Computed values

orthorhombic Sr2SnP2 (space group Cmc21); HSE06; crystal density: 4.290 g/cm³; average nearest-neighbor distance: 2.778 angstrom; lattice constant a: 4.033 angstrom; b-axis lattice constant: 20.44 angstrom; cell parameter along the c axis: 6.684 angstrom; avg. NN distance (P): 2.588 angstrom